First-principles data

At the r2SCAN level, Ti3N4H [Cm] shows a theoretical density of 4.46 g cm⁻³, an energy of cohesion of 5.92 eV atom⁻¹ and a Fermi-level density of states of 0.185 per eV per atom. At the r2SCAN+rVV10 level, Cr1 Mn1 O8 Sc1 [Pmmn, #59] shows a theoretical density of 2.50 g cm⁻³ and an energy of cohesion of 5.09 eV atom⁻¹. At the HSEsol level, Be7 Cu16 Pb1 Si7 Sn1 Te32 [P-42m, #111] shows a theoretical density of 5.84 g cm⁻³. At the r2SCAN+rVV10 level, As1 Te2 Zn3 [P1, #1] shows a theoretical density of 5.80 g cm⁻³, an E_hull (compound itself excluded from the hull) of 75 meV atom⁻¹ and an energy of cohesion of 2.53 eV atom⁻¹. According to r2SCAN, FeSi-type OsSi has a theoretical density of 13.46 g cm⁻³, an E_hull (compound itself excluded from the hull) of -2 meV atom⁻¹ and an energy of cohesion of 6.77 eV atom⁻¹. Measurements on it find a density of 13.71 g/cm³ (FeSi type). According to r2SCAN, C1 Si1 [P-3m1, #164] has a theoretical density of 3.12 g cm⁻³, an E_hull (compound itself excluded from the hull) of 202 meV atom⁻¹ and an energy of cohesion of 6.24 eV atom⁻¹. When C1 Si1 (phase not stated) is measured, the cohesive energy is 1230 kJ/mol, or 6.374 eV per atom. When C1 Si1 (α (6H), P63mc) is measured, the density is 3.2 g/cm³. According to r2SCAN+U, O8 P2 V3 [Pca21, #29] has a theoretical density of 3.79 g cm⁻³ and an E_hull (compound itself excluded from the hull) of 28 meV atom⁻¹. According to r2SCAN+rVV10, Ga2 S1 Se1 [P63mc, #186] has a theoretical density of 4.51 g cm⁻³, an E_hull (compound itself excluded from the hull) of 11 meV atom⁻¹ and an energy of cohesion of 3.67 eV atom⁻¹. According to r2SCAN, Bi2 Hf2 Li1 Ru1 [P4/mmm, #123] has a theoretical density of 11.21 g cm⁻³, an energy of cohesion of 4.57 eV atom⁻¹ and a Fermi-level density of states of 0.51 per eV per atom. According to r2SCAN+rVV10, SrAg2SiSe4 [I222] has a theoretical density of 5.47 g cm⁻³, an E_hull (compound itself excluded from the hull) of -2 meV atom⁻¹ and an energy of cohesion of 3.85 eV atom⁻¹. According to r2SCAN, Al1 Ba2 Bi1 O6 [R-3m, #166] has a theoretical density of 7.07 g cm⁻³, an E_hull (compound itself excluded from the hull) of 56 meV atom⁻¹ and an energy of cohesion of 5.12 eV atom⁻¹. At the r2SCAN level, KCuSc2S4 [Cmcm] shows a theoretical density of 3.30 g cm⁻³, an E_hull (compound itself excluded from the hull) of 8 meV atom⁻¹ and an energy of cohesion of 4.84 eV atom⁻¹.